DFT results

We ran r2SCAN+rVV10 on 4H-SiC(0001), with one H on each top Si atom, after replacing 6.1 H per nm² by Br (0.98 nm² cell) (remark: on the hexagonally stacked one of this polytype's two terraces) and found that its mean Bader charge (added Br bonded to 1 Si) is -0.69 e and its mean Br-Si bond length (added Br bonded to 1 Si) is 2.230 Å.

When initially bare Nb(110), after adsorbing 6.5 H per nm² (0.92 nm² cell) is calculated with r2SCAN+rVV10, the mean Bader charge (added H bonded to 3 Nb) is -0.61 e and the mean H-Nb bond length (added H bonded to 3 Nb) is 2.035 Å.